DFT results

Formula, Symmetry, Theory, Occupation n_5d per Lu atom, Lu 5d-band center vs. EF (occupied states) [eV], Occupation n_4f per Lu atom, Lu 4f-band center vs. EF (occupied states) [eV], Occupation n_3p per Al atom, Al 3p-band center vs. EF (occupied states) [eV]
LuAlB4, Pbam, r²SCAN, 2.2, -4.74, 14, -4.97, 1.5, -7.22